First-principles data

Calculations on a C atom (bonded to 3 H and N; one of 3 alike) of intact adsorbed NMe3 on bare cubic TaN(100), distorted (coverage 0.65 per nm²) with r²SCAN ΔSCF on r²SCAN+rVV10 geometries (remark: not checked against measurements; the thin slab distorts; the surface is metastable, as it has a lower form; the slab is probably too thin, so it may be 0.4 eV off; the hole is probably overscreened in this small cell) yield a core-level C 1s binding-energy shift (relative to C bonded to 3 H and N in gaseous NMe3, after adding the adsorbate-free surface's work function) of -1.13 eV and a final-state (screening) part of the C 1s shift (relative to C bonded to 3 H and N in gaseous NMe3, after adding the adsorbate-free surface's work function) of -2.39 eV.

With PBEsol on rescaled r²SCAN geometries, we obtain for the F-H complex (off-center substitutional F at the Ru site, interstitial H) in ruthenium metal [#194] (supercell size: 96 sites) (remark: not checked against measurements; may include binding to the vacancy beside F; the interaction reaches far, so further shells and periodic images may matter; only an order of magnitude, with no vibrational entropy) a log10 of the equilibrium association constant K = [XY]/([X][Y]) in dilute solution at 100 °C (pair and free-solute concentrations per host atom) of 6.8 and a log10 of the equilibrium association constant K = [XY]/([X][Y]) in dilute solution at 400 °C (pair and free-solute concentrations per host atom) of 4.1.

Calculations on a Pca2_1 ZrO2 (101) slab in vacuum (8 cation layers) (polar axis: c, cell area: 37 Å², HCl uptake: 1 per face per cell, face labels: as-cut polarization) with r²SCAN+rVV10 (remark: not checked against measurements; the film left that phase as it relaxed, and what it became depends on the search; the bare film is only metastable) yield an average adsorption energy E_ads per HCl molecule, referenced to the clean slab (negative if favourable) of -3.098 eV.

With LDA, we obtain for Ca/Zr co-doped SrTiO3 perovskite (6 Ca replacing Sr and 6 Zr replacing Ti per 8 f.u.) (SQS, no configurational averaging, zero stress, space group: P1, pseudocubic axes: a ≤ b ≤ c) (remark: the same calculation in r2SCAN+rVV10 missed its lab check; the perovskite cell's tilts and polarity may come from its cation order; the cell is polar, so this may be a frozen ferroelectric's response; omits the quantum motion that keeps real SrTiO3 non-polar) a frequency of the soft mode polarized along a of 60 cm^-1, a b-axis soft-mode frequency of 60 cm^-1, a c-axis soft-mode frequency of 292 cm^-1, a relative contribution of the soft mode to the lattice dielectric constant along a of 0.44, a ratio of the soft-mode dielectric strength to the ionic permittivity along b of 0.10 and a relative contribution of the soft mode to the lattice dielectric constant along c of 0.06.

Calculations on the reaction CH3C* → CH2C* + H* on Ni/Si-terminated NiSi(010) (axes b < a < c) with rev-vdW-DF2 (remark: not checked against measurements) yield a reaction energy with each species adsorbed separately of -0.18 eV.

Calculations on the gas-phase abstraction Ru(PhEt)(chd) + F → Ru(cyclo[C(CHCH3)CHCHCHCHCH])(chd) + HF (PhEt: ethylbenzene, chd: 1,3-cyclohexadiene) with transition-state theory with Eckart tunneling on ωB97M-V//ωB97X-D3(BJ) (remark: not checked against measurements; in ωB97M-V at 300 °C it's limited by collisions, so only an upper bound; overstated, as the saddle lies below the reactants) yield a log10 rate constant (cm3 molecule-1 s-1, 100 °C, high-P limit) of -9.3, a log10 rate constant (cm3 molecule-1 s-1, 200 °C, high-P limit) of -9.2, a log10 rate constant (cm3 molecule-1 s-1, 300 °C, high-P limit) of -9.2 and a log10 rate constant (cm3 molecule-1 s-1, 400 °C, high-P limit) of -9.2.

With r²SCAN with half a core hole, we obtain for an O atom (neighbours Ga at 1.85 Å (which has 4 O), Zn at 1.94 Å (4 O), Zn at 1.99 Å (4 O); 2.36 Å from the defect) at an O vacancy (charge +2; the missing O was bonded to 1 Ga and 2 Zn; nearest metals Zn at 2.0 Å, Zn at 2.7 Å, Ga at 2.7 Å, Zn at 2.8 Å and Zn at 3.0 Å) in amorphous Ga-Zn oxide (Ga:Zn = 1:5) (1 eV broadening, energy scale calibrated to ZnO's measured peak) (remark: not checked against measurements; a learned potential made the glass; includes a lasting rearrangement of the glass) a maximum cross-section σ_max of the 1st of 3 O K-edge absorption peaks of 0.82 Mb, an O K-edge absorption cross section at the 2nd of 3 peaks of 0.99 Mb and an O K-edge XANES intensity at the top of peak 3 of 3 (as a cross section) of 0.67 Mb.

With RPBE//r²SCAN+rVV10, we obtain for the reaction NH3(g) + H* → NH2* + H2(g) (exchange with a surface group; the two bonds swap partners) at a surface Si atom on H-terminated 2×1 surface of 3C-SiC(001) (lateral cell area of 1.52 nm²) (remark: not checked against measurements) an adsorption energy of the reactant before it reacts (negative values mean binding) of 0.09 eV, an energy of the separated products relative to the separated reactants of -0.02 eV, an E_rxn with the gaseous product still adsorbed, relative to the separated reactants of 0.00 eV and an energy of desorption of the gaseous product of -0.02 eV.

With RPBE//rev-vdW-DF2, we obtain for PH3(ads) on hex. MoSi2(10-11) (Si-term.) (remark: the same calculation in rev-vdW-DF2 missed its lab check) an adsorption energy ΔE_ads (exothermic negative) of -0.44 eV.

With r2SCAN, we obtain for Al on Ga's site at the As core of the 30° Shockley partial in GaAs [F-43m] (Burgers vector 1/6⟨112⟩, line along ⟨110⟩, glide plane (111), core structure: glide set, with its core atoms paired along the line, one defect per 16.0 Å of line) a nearest-neighbor distance of Al in bulk, q = 0 of 2.45 Å, a q_Löwdin(Al), bulk, defect charge 0 of 0.36 e and a ΔV_rel (bulk, q = 0) of 0.3 Å³.

With RPBE//rev-vdW-DF2, we obtain for the reaction AlHI* → AlI* + H* on Al-terminated NiAl(100) (remark: this method puts whole depositions too far uphill) a reaction energy with each species adsorbed separately of -0.38 eV.

Calculations on H3PO4-mediated Ge–O bond scission in the GeO2 model cluster Ge(OH)3-OGe(OH)3 in water (extra explicit waters: 3, etchant: 1 M, mechanism: associative, path: alternative to the lowest found) with r²SCAN-D4/SMD//B3LYP-D4 (remark: this method missed its lab check) yield an activation free energy at 25 °C (largest rise from the reactants or any earlier minimum) of 27.9 kJ/mol.

Calculations on a freestanding NW (wire axis ∥ [0001], D = 0.45 nm) of Al3Ir [#194] (8 atoms/cell, cell formula Al6Ir2) with PBEsol on rescaled r²SCAN geometries (remark: not checked against measurements; partly reconstructed from the ideal cut; run without spin, though it may be magnetic) yield an energy ΔE above the bulk crystalline phase (T = 0 K) of 1.633 eV per atom and an excess energy per unit nominal surface area at 0 K of 1.92 J/m².

With LAK on r²SCAN geometries, we obtain for AlN (space group P63mc) doped with 1.3×10²¹ cm⁻³ Y (2.78% of the Al sublattice) (neutral dopants in a periodic supercell, undoped r2SCAN lattice parameters, without SOC) (remark: not checked against measurements) a change in VBM energy due to doping, with the host atom cores as reference of -0.041 eV, a remaining spectral weight at the top of the valence band of 93 %, an Y contribution to the valence band maximum of 3.4 %, a dopant-induced CB edge shift (host-core reference) of -0.046 eV, a remaining spectral weight at the bottom of the conduction band of 96 % and a percentage contribution of yttrium to the conduction band minimum (CBM) of 3.2 %.

Calculations on Sb at a substitutional site adjacent to Se at a substitutional site in diamond cubic elemental silicon [#227] (charge 0, spin 1/2, about C3v symmetry, nucleus: Si with 3 Si at 2.33 to 2.34 Å and 1 Se at 2.42 Å, with the most spin, mean of 3 alike) with PBEsol on HSE06 geometries (remark: probably depends on the cell's size) yield a net spin within the atom's Voronoi cell of 0.078 electrons.

Calculations on the reaction Ru(C6H6)(chd)* → Ru(cyclo[CH2CHCHCHCHCH])(C6H6)* + H* on Al-terminated RuAl(100) precovered with 4.3 C2H5 per nm² (1.61 nm² cell, chd: 1,3-cyclohexadiene) with r²SCAN+rVV10//rev-vdW-DF2 (remark: the same calculation in rev-vdW-DF2 missed its lab check on clean surfaces' barriers) yield an E_a from the adsorbed reactant of 1.08 eV, a saddle-point energy with respect to the gaseous reactant of 0.42 eV and a ΔE_a,app (covered − clean), with gas-phase reference states of 0.12 eV.

With LAK on r²SCAN geometries, we obtain for an O atom (bonded to 1 Ga and 2 Zn; 3.44 Å from the defect) at an O vacancy with one H 3.9 Å away (charge -1; as H on metal; the missing O was bonded to 4 Zn; the metals nearest to the vacant site are Zn at 1.6 Å, Zn at 1.8 Å, Zn at 1.9 Å, Zn at 2.1 Å and Zn at 2.9 Å) in amorphous Ga-Zn oxide (Ga:Zn = 1:2) (remark: such values missed their lab check; a learned potential made the glass; it may ionize in a larger cell; metals trap two of the electrons, and in HSE06 such forms are almost never as stable as charge +1) an oxygen-17 quadrupolar coupling C_Q of 3.70 MHz.

Calculations on the intermediate in the aqueous cleavage of the Y-O bond of Y(OH)2(H2O)-OSi(OH)3 (a cluster model of a silicate of Y) by F⁻ (3 further explicit waters, etchant at 1 mol/L, a path on which the metal first binds the new group; at this point: with the bond whole and a new group other than water on the metal) with B3LYP-D4/C-PCM yield a d(Y–O) for the bond to the leaving group of 2.298 Å, a new Y–F bond length of 2.140 Å and a ∠(new bond, bond to LG) of 177 °.

With r²SCAN+rVV10, we obtain for the band of the Hf-O stretch of OH bonded to Hf (mixed with the bend of OH bonded to Hf; the 3rd highest in wavenumber of 3 such; 2 modes per cell) at the reacting site before the step Hf-O-H* + ZnEt2 → Hf-O-ZnEt* + C2H6 (earlier: HfCl4 binds at O-H and loses Cl as HCl, then H2O replaces the grafted group's Cl with OH, releasing HCl (three times)) on α-cristobalite SiO2(101) with 4.9 single silanols per nm² (1.6 nm² cell) (remark: such values missed their lab check in r2SCAN+rVV10) an intensity-weighted mean harmonic frequency of 546 cm^-1 and a harmonic band position after H → D exchange of 496 cm^-1.

With HSE06, we obtain for a near-interface V_O–H defect in the m-HfO2(001)/a-SiO2 stack (in the amorphous SiO2, 2.0 Å away from interface 1) (remark: one site in one model; the passivant doesn't stay bonded at the defect; includes a wider rearrangement of the stack; not checked against measurements) a H binding energy at fixed charge state q = +2 (free-atom reference, positive = bound) of 0.49 eV and a binding energy (positive if bound) relative to a free H atom (Fermi level at the VBM of monoclinic HfO2) of 5.41 eV.

With RPBE, we obtain for a sodium adatom on rhodium (100) (remark: the same calculation in r2SCAN+rVV10 missed its lab check on metal adatoms) an energy change on adsorbing an isolated atom on the surface (negative if bound) of -2.252 eV.

Calculations on a Mg atom occupying a Hf lattice site adjacent to a Si atom occupying a Hf lattice site in hafnium dioxide [#29] (charge -3, spin 1/2, about C1 symmetry, nucleus: O with 1 Si at 1.68 Å and 2 Hf at 2.17 to 2.21 Å, 1.68 Å from the atom with the most spin) with HSE06 (remark: the electron may be partly the host's own) yield a smallest-magnitude principal value of the ¹⁷O hyperfine tensor of -58.2 MHz, an oxygen-17 hyperfine interaction tensor eigenvalue with the middle absolute value of -59.2 MHz, a ¹⁷O HFC principal value A_ii (greatest in magnitude) of -91.4 MHz and a core contribution to the ¹⁷O Fermi contact term of 7.64 MHz.

Calculations on decomposition of adsorbed CHCHCH to adsorbed C2H2 and adsorbed CH on the Pt(111) surface with rev-vdW-DF2 (remark: this method missed its lab check) yield an E_a from the adsorbed reactant of 1.10 eV.

With r2SCAN, we obtain for an O atom (bonded to 1 In and 2 Zn; 2.89 Å from the defect) at interstitial H (charge +1; as a hydroxyl; nearest metals Zn at 2.3 Å, Zn at 2.4 Å, Zn at 2.8 Å, Zn at 2.9 Å and In at 2.9 Å) in amorphous In-Ga-Zn oxide (In:Ga:Zn = 1:3:6) (remark: such values missed their lab check; a learned potential made the glass) an oxygen-17 quadrupolar coupling C_Q of 5.24 MHz and a η (EFG) of 0.57.

Calculations on an added sulfur atom in amorphous Ta4N5 (in one cell, at the highest saddle of the easiest endless path, with nearby atoms N 1.96, Ta 2.40, Ta 2.46, Ta 2.47, Ta 2.76 Å away) with r2SCAN (remark: a learned potential made the glass) yield an atoms-in-molecules (AIM) net charge on the S atom of -0.59 e, an approximate partial molar volume of sulfur (per atom) of 10.6 Å³ and a largest displacement of any host atom (here N) of 0.67 Å.

With LAK + defect scattering theory, we obtain for O at an interstitial site adjacent to a missing Al atom in Ru2Al3 [#139] (vacant Al 2a site) (remark: not checked against measurements; only metastable, as the same atoms are lower as a pair) a Tr(Δρ_0)/(3c) (c → 0) of 55.3 μΩ cm per at.%.

Calculations on Si at the coincidence boundary between Cu (111) and hexagonal wurtzite AlN (0001) terminated by Al (solute coverage 1 atom per 0.72 nm², 13:9 coincidence cell, 13.9° rotation, AlN strained -2.2% and -2.2%) with r2SCAN (remark: this method missed its lab check; an idealized interface, with no sites tried inside the AlN; the conductor would break within itself first; includes a transfer of charge that parted faces wouldn't have) yield a solute-induced change in the work of separation per solute atom in the Rice-Wang model, solute on the AlN side after fracture (negative = embrittling) of 0.23 eV and a change in interfacial work of separation ΔW_sep per area, solute on the AlN side after fracture of 0.05 J/m².

Calculations on MoOCl4* → MoOCl3* + Cl* on Mo(321) already carrying 7.2 × 10¹⁴ CO/cm² (lateral cell area: 1.11 nm²) with harmonic transition-state theory on r²SCAN+rVV10//rev-vdW-DF2 (remark: the same calculation in rev-vdW-DF2 missed its lab check on clean surfaces' barriers; the layer rearranges into a higher form than its reference, and a lower one may exist; it may split as it lands; may be too fast, as any rise to the separated fragments isn't counted) yield a 200 °C forward rate constant, log10(k/s⁻¹) of 8.9, a 300 °C forward rate constant, log10(k/s⁻¹) of 9.6 and a 400 °C forward rate constant, log10(k/s⁻¹) of 10.1.

With PBEsol (partly with r²SCAN force constants) + T-matrix and Boltzmann transport, we obtain for a Sn atom occupying a Ga lattice site in IGZO [#160] (ordered approximant, net defect charge +1 e, 1×10²⁶ defects/m³, e-ph scattering omitted) (remark: the same calculation in r2SCAN missed its lab check on dopants that give free carriers; the defect's scattering is probably a little low; the real, disordered material conducts heat much less well) a ⟨τ_ph-def⁻¹⟩ at 1.5 THz of 0.83 ns⁻¹.

With harmonic transition-state theory on optB88-vdW//rev-vdW-DF2, we obtain for the reaction Hf(MeCp)2* + H* → Hf(MeCp)* + MeCpH* on Si-terminated HfSi(210) (axes b < c < a) (MeCpH: 1-methylcyclopentadiene) (remark: the same calculation in rev-vdW-DF2 missed its lab check on barriers; only an estimate, as no saddle converged) a log10 of the site-normalized backward rate constant in s⁻¹ at unit coverages, 300 °C of 12.2.

Calculations on P21/c HfO2 with 6.25% of the cations replaced by Gd, charge-balanced by O vacancies at 1.56% site concentration (0% biaxial strain relative to the polar phase's (111) plane, lowest-energy orientation for this phase, one Hf30Gd2O63 SQS cell) with HSE06 on r²SCAN+rVV10 geometries (remark: not checked against measurements; the monoclinic phase is strongly distorted) yield a ΔE vs. polar Pca21 film of 7.5 meV per formula unit.

Calculations on N on O's site next to N on O's site in MgO [Fm-3m] (charge +3, spin 1/2, about C2v symmetry, nucleus: O with 6 Mg at 2.08 to 2.20 Å, 3.03 Å from the atom with the most spin, mean of 4 alike) with HSE06 yield an isotropic ¹⁷O hyperfine constant A_iso of -3.65 MHz, an A_dip(¹⁷O) (A∥ = A_iso + 2A_dip) of -1.57 MHz, a ¹⁷O quadrupole coupling constant of 0.67 MHz, a quadrupole asymmetry parameter of 0.73, a net spin within the atom's Voronoi cell of 0.007 electrons and a p-orbital spin population in the atom's PAW sphere of 0.006 electrons.